{"formula": "dissociation of gaseous SiH3Cl⁺ into SiH2Cl and H⁺", "xc": "ωB97M-V//ωB97X-D3(BJ)", "remark": "not checked against measurements", "dissociation energy at 0 K [eV]": 6.16}
{"formula": "Si4O5N2 on Si(001)", "case": "Si atom (bonded to 2 O at 1.62 to 1.63 Å, 1 N at 1.72 Å and 1 S at 2.12 Å; bonded to the added S; 5.2 Å into the amorphous Si4O5N2 from the interface) at an N dangling bond (backed by two Si) with S in place of the N (charge 0; 4.8 Å into the amorphous Si4O5N2 from the interface) in a stack", "xc": "HSE06 ΔSCF", "remark": "atoms' shifts narrowly missed their lab check; one small model of the interface; the frozen core made Si's shifts 12% too large in test molecules; includes this model's interface dipole", "Si 2p binding energy shift with respect to the average in the interior of defect-free silicon [eV]": 3.34}
{"formula": "elementary step Ti(NH3)Br4* → TiBr4* + NH3* on TiN(100) with mixed N/Ti termination", "xc": "r2SCAN+rVV10//rev-vdW-DF2", "remark": "the same calculation in rev-vdW-DF2 missed its lab check; only an estimate, as no saddle converged", "reaction barrier measured from the adsorbed reactant [eV]": 0.97}
{"formula": "CsCl-type InRh", "sg": "Pm-3m", "case": "r2SCAN-relaxed structure", "xc": "LAK + Boltzmann transport with a constant relaxation time", "remark": "the same calculation in r2SCAN missed its lab check on Hall coefficients for a constant mean free path; the lattice has imaginary phonons at 295 K in one or more functionals; the mean Hall coefficient's sign depends on the scattering that is assumed", "ordinary Hall effect (OHE) coefficient at 295 K (weak field, negative for electrons) [×10⁻¹⁰ m³/C]": 1.82}
{"formula": "MoF6* + Zn* → MoF5* + ZnF* on Mo(110)", "xc": "rev-vdW-DF2", "remark": "this method puts whole depositions too far uphill; an adsorbed state has a lower form, perhaps behind a barrier", "reaction energy for separately adsorbed reactants and products [eV]": -1.56}
{"formula": "Ce-doped polar orthorhombic Hf0.5Zr0.5O2 (Pca2₁) with Ce on 6.25% of cation sites", "case": "film orientation (111), biaxial strain -1%, alloy model: one Hf15Zr15Ce2O64 SQS, domain state: single, tensor axes: 1 = long axis, 3 = P direction from the fluorite reference", "xc": "DFT-LDA", "remark": "not checked against measurements", "stress-form piezoelectric constant (e33) [C/m2]": -1.86, "stress-form piezoelectric constant (e31) [C/m2]": -1.02, "stress-form piezoelectric constant (e32) [C/m2]": -1.54, "stress-form piezoelectric constant (e15) [C/m2]": -0.08, "stress-form piezoelectric constant (e24) [C/m2]": 0.78}
{"formula": "the gas-phase dissociative ionization e⁻ + SnCl4(NHMe2) → SnCl4 + HNMe2⁺ + 2 e⁻", "xc": "r2SCAN-D4//ωB97X-D3(BJ)", "remark": "not checked against measurements", "0 K thermochemical threshold energy [eV]": 8.81}
{"formula": "gas-phase reaction Pb(OEt)4 → Pb(OH)(OEt)3 + C2H4", "xc": "transition-state theory on CCSD(T)//ωB97M-V", "remark": "not checked against measurements", "base-10 logarithm of the high-pressure limiting rate constant (in s⁻¹) at 200 °C": -12.8, "base-10 logarithm of the high-pressure limiting rate constant (in s⁻¹) at 300 °C": -8.1, "base-10 logarithm of the high-pressure limiting rate constant (in s⁻¹) at 400 °C": -4.8}
{"formula": "zinc-blende boron phosphide", "sg": "F-43m", "case": "Li interstitial (Li_i), N_defect = 1e20 cm^-3, charge state +1, free-carrier scattering omitted", "xc": "PBEsol (partly with r2SCAN force constants) + T-matrix and Boltzmann transport", "remark": "the same calculation in r2SCAN missed its lab check on dopants that give free carriers", "average rate of phonon scattering by defects at 1.5 THz from bond-stiffness changes alone [ns⁻¹]": 0.0074, "average rate of phonon scattering by defects at 2 THz from bond-stiffness changes alone [ns⁻¹]": 0.024, "average rate of phonon scattering by defects at 3 THz from bond-stiffness changes alone [ns⁻¹]": 0.13, "average rate of phonon scattering by defects at 4 THz from bond-stiffness changes alone [ns⁻¹]": 0.47, "average rate of phonon scattering by defects at 6 THz from bond-stiffness changes alone [ns⁻¹]": 5.3, "average rate of phonon scattering by defects at 8 THz from bond-stiffness changes alone [ns⁻¹]": 31}
{"formula": "2H-tungsten disulphide", "case": "Ti interstitial (Ti_i), chemical potentials referenced to the elemental phases", "xc": "r2SCAN+rVV10 with HSE06 band edges", "remark": "a lower state may be missing; not checked against measurements", "defect formation energy at mid-gap [eV]": 1.38, "thermodynamically stable charge state at E_F = E_VBM + E_g/2 [e]": 2}
{"formula": "gas-phase dissociative ionization e⁻ + IrCp → Ir⁺ + Cp + 2 e⁻", "xc": "r2SCAN-D4//ωB97X-D3(BJ)", "remark": "not checked against measurements; includes a large, rough spin-orbit shift; a ground state's spin is unsure", "0 K thermochemical threshold energy [eV]": 11.88}
{"formula": "Mg-doped monoclinic Hf0.5Zr0.5O2 (P21/c) with Mg on 3.12% of cation sites and charge-compensating vacancies on 1.56% of O sites", "case": "epitaxially strained to the (001) plane of the polar phase at -3% biaxial strain, in its own lowest-energy orientation, single Zr16Hf15MgO63 SQS", "xc": "r2SCAN+rVV10", "β [°]": 97.6, "cell volume per cation [Å³]": 33.22, "half the trace of the in-plane stress tensor (tensile positive) [GPa]": -14.3}